At the HISS level, an N vacancy near the interface of SiO2 on Si3N4 (model 2) (0.0 angstroms inside the Si<sub>3</sub>N<sub>4</sub> (amorphous) from interface 1) (remark: one site in one model; a metastable level in HSE06; the defect moves or rebonds away from this site; includes a wider rearrangement of the stack; its rebonding leaves an atom further out short of a bond; an unsure charge correction; the same calculation in HSE06 missed its lab check) shows a (+3/+2) charge transition level above the VBM of amorphous Si<sub>3</sub>N<sub>4</sub> of 1.71 eV.